Calculated properties

According to GGA-PBEsol, RP Ba5Ti4O13 (stress-free, space group Fmm2, the ideal Ruddlesden-Popper cell's axes a ≤ b, single domain at 0 K and fixed strain) (remark: the same calculation in r2SCAN+rVV10 missed its lab check; functionals disagree over twofold along one direction; the cell is polar, so this may be a frozen ferroelectric's response) has an εa(0) of 53.8, a static relative permittivity along the b axis of 53.8 and a static εr along c of 51.0.